{"formula": "GeSi3", "sg": "R3m", "case": "(11-20) surface, 5.8 Å film, hydrogen-capped", "xc": "PBE0@PBE", "E_vac − E_CBM [eV]": 2.72}
{"formula": "PtPdSTe", "sg": "R3m, no. 160", "case": "nanosheet, 1-layer-thick film", "xc": "LDA", "electronic density of states near the Fermi level (within about 0.2 eV) [states/eV per atom]": 0.631}
{"formula": "HgZnCd4Be2Se8", "sg": "Cm, no. 8", "xc": "HSE06@PBE", "calculated electronic band gap [eV]": 1.47}
{"formula": "L12 Fe3Pt", "sg": "Pm-3m", "xc": "PBEsol", "cell length a [Å]": 3.678, "experimental value": "a = 3.73 Å (L1_2 cubic)"}
{"formula": "Mg6Zn2BN", "sg": "P4/mmm", "case": "neutral B vacancy, 40-atom cell", "xc": "r2SCAN+rVV10", "electronic density of states near the Fermi level (within about 0.4 eV) [states/eV per atom]": 0.322}
{"formula": "NbCoO4", "sg": "C2/m, no. 12", "xc": "PBE", "calculated electronic band gap [eV]": 0.46}
{"formula": "Mo4S7Se", "sg": "P3m1", "case": "As substituting for S (site 3 of 7), 14.3% As", "xc": "SCAN", "remark": "doubtful", "total spin moment per cell [μ_B]": 0.461, "maximum site-projected spin moment [μ_B]": 0.261}
{"formula": "ordered InP0.5Sb0.5(11-20) surface", "sg": "P3m1, no. 156", "case": "4.4 Å thick film", "xc": "PBE", "average nearest-neighbor distance [Å]": 2.594, "slab thickness between the outermost nuclei [Å]": 3.206, "shortest nearest-neighbor distance [Å]": 2.517}
{"formula": "BiSbSe2Te", "sg": "R3m, no. 160", "xc": "HSE06@PBE", "calculated largest energy gap near the Fermi level [eV]": 0.703, "calculated ε(lowest unoccupied) − ε(highest occupied) [eV]": 0.703, "experimental value": "BiSbSe2Te (phase not stated): band gap 0.3 eV (single crystal, approximate, bulk gap of topological insulator)"}
{"formula": "LuScO3(001) surface", "sg": "C2/m, no. 12", "case": "11.7 Å thick film", "xc": "PW91", "remark": "doubtful: it includes the strain energy of another functional's geometry", "surface energy [J/m^2]": 0.93}
{"formula": "wolframite-type MoMnO4(001) surface", "case": "5.0 Å thick film", "xc": "LDA+U", "remark": "not the ground state", "magnetic moment per atom [μB/atom]": 0.83}
{"formula": "Al2GaN3", "case": "(010)-oriented film, ~14 Å thick ({110} of the parent cubic lattice), outermost Al replaced by Y", "xc": "PBEsol", "E_vac − E_CBM [eV]": 1.81}